Ba7In3N2 (space group Cmmm) by DFT-r2SCAN -> logarithmic volume derivative of the magnetic moment -0.06, bulk modulus under hydrostatic loading 28.0 GPa
FeMn<sub>3</sub>As<sub>4</sub> (space group P2/m) by DFT-r2SCAN -> logarithmic volume derivative of the magnetic moment 0.80, bulk modulus under hydrostatic loading 81.9 GPa
Sr2YWO6 (space group P21/c) by r2SCAN+U -> logarithmic volume derivative of the magnetic moment 0.69, bulk modulus under hydrostatic loading 144 GPa
Ru<sub>2</sub>CaSrO<sub>6</sub> (space group Pmc2<sub>1</sub>) by DFT-r2SCAN -> logarithmic volume derivative of the magnetic moment 0.05, bulk modulus under hydrostatic loading 191 GPa
IrGdGe<sub>2</sub> (space group Immm) by DFT-r2SCAN -> logarithmic volume derivative of the magnetic moment 0.03, bulk modulus under hydrostatic loading 131 GPa
CuNi<sub>3</sub> (space group Imm2) by DFT-r2SCAN -> logarithmic volume derivative of the magnetic moment 0.96, bulk modulus under hydrostatic loading 203 GPa
Ni5Pt3 (space group P4/mmm) by DFT-r2SCAN -> logarithmic volume derivative of the magnetic moment 1.33, bulk modulus under hydrostatic loading 224 GPa
AlCo<sub>2</sub>Mg (space group P4/mmm) by DFT-r2SCAN -> logarithmic volume derivative of the magnetic moment 2.22, bulk modulus under hydrostatic loading 89.7 GPa
Fe2DySi2 (space group I4/mmm) by DFT-r2SCAN (remark: 4f moments left out) -> logarithmic volume derivative of the magnetic moment 0.71, bulk modulus under hydrostatic loading 129 GPa
La<sub>3</sub>N<sub>2</sub> (space group P-3m1) by r2SCAN+rVV10 -> logarithmic volume derivative of the magnetic moment -0.12, bulk modulus under hydrostatic loading 61.8 GPa
Co<sub>2</sub>Sc<sub>2</sub>Ge (space group Immm) by DFT-r2SCAN -> logarithmic volume derivative of the magnetic moment 2.50, bulk modulus under hydrostatic loading 114 GPa
GaFe<sub>3</sub> (space group Immm) by DFT-r2SCAN -> logarithmic volume derivative of the magnetic moment 0.64, bulk modulus under hydrostatic loading 158 GPa
Pd2PtAu2 (space group R-3m) by DFT-r2SCAN -> logarithmic volume derivative of the magnetic moment 3.47, bulk modulus under hydrostatic loading 182 GPa
PdFe<sub>2</sub> (space group Fd-3m) by DFT-r2SCAN -> logarithmic volume derivative of the magnetic moment 0.43, bulk modulus under hydrostatic loading 173 GPa
Pt<sub>3</sub>Fe<sub>3</sub>V<sub>2</sub> (space group Pmmm) by DFT-r2SCAN -> logarithmic volume derivative of the magnetic moment 1.08, bulk modulus under hydrostatic loading 189 GPa
SrLa2Mn6Ge6 (space group I4/mmm) by DFT-r2SCAN -> logarithmic volume derivative of the magnetic moment 0.50, bulk modulus under hydrostatic loading 71.6 GPa
Ni<sub>3</sub>ScSi<sub>2</sub> (space group P6/mmm) by DFT-r2SCAN -> logarithmic volume derivative of the magnetic moment 2.71, bulk modulus under hydrostatic loading 174 GPa
TiF (space group R-3m) by r2SCAN+U+rVV10 -> logarithmic volume derivative of the magnetic moment 1.22, bulk modulus under hydrostatic loading 50.3 GPa
Pd<sub>5</sub>TiP (space group P4/mmm) by DFT-r2SCAN -> logarithmic volume derivative of the magnetic moment 2.83, bulk modulus under hydrostatic loading 186 GPa
Co<sub>4</sub>NbTi<sub>5</sub> (space group P4/mmm) by DFT-r2SCAN -> logarithmic volume derivative of the magnetic moment 1.93, bulk modulus under hydrostatic loading 154 GPa
ZnRu<sub>5</sub>Ta<sub>4</sub> (space group P4/mmm) by DFT-r2SCAN -> logarithmic volume derivative of the magnetic moment 3.75, bulk modulus under hydrostatic loading 243 GPa
ZnCo<sub>6</sub>P<sub>4</sub> (space group P-6m2) by DFT-r2SCAN -> logarithmic volume derivative of the magnetic moment 3.03, bulk modulus under hydrostatic loading 218 GPa
Nb3Co4B7 (space group Cmcm) by DFT-r2SCAN -> logarithmic volume derivative of the magnetic moment 5.23, bulk modulus under hydrostatic loading 296 GPa
CoRh2Al4 (space group P4/mmm) by DFT-r2SCAN -> logarithmic volume derivative of the magnetic moment 2.96, bulk modulus under hydrostatic loading 159 GPa